First-principles data

Within r²SCAN, a Na_Si center in silica (SiO2) in P6_322 (1 in 12) is found to have a ΔV/V (per-atom volumes) of 4.001 %.

A Si_Ga center (next to 4 Cu, 4 Ga and 2 Pd) in Pd2Cu3Ga8 in Cmmm (1 in 16) was studied in r²SCAN, where its ΔV/V (per-atom volumes) equals -0.542 %.

Se substituting for N in AgBC4N4 in P-43m (1 in 16) was studied in r²SCAN (remark: doubtful), where its ΔV/V (per-atom volumes) equals 1.737 %.

Within r²SCAN, a Na_Ti center (7-fold site) in Ti5Se4 in I4/m (20% Na) (remark: doubtful) is found to have a ΔV/V (per-atom volumes) of 15.06 %.